Al3GaO6 [R3], Cd_Ga, substitution level 1/4 by DFT (PBEsol) => total spin moment ms of the cell 1 μB, max. atomic spin moment ms 0.092 μB
ThPd [Pnma] by PET-MAD-S 1.6 (machine-learned potential) => G_VRH 18.36 GPa, Young's modulus (Voigt–Reuss–Hill average) 52.00 GPa, Poisson's ratio from the Hill-averaged bulk and shear moduli 0.416, longitudinal sound speed in the polycrystalline material 3.311 km s⁻¹, speed of sound (shear waves, polycrystal) 1.256 km s⁻¹, θD^el 146.8 K